DFT results

Crystal  Symmetry  Case  Functional  Remark  Equilibrium activation energy of diffusion as an interstitial, from its most stable site (Nb-rich) [eV]  Equilibrium activation energy of diffusion as an interstitial, from its most stable site (Si-rich) [eV]
hexagonal NbSi2  P6_222, no. 180  dissolved Li, chemical-potential range limited by precipitation of the pure elements or by vacancies forming spontaneously, without other compounds as competing phases  PBEsol on r2SCAN geometries  not checked against measurements  3.17  3.07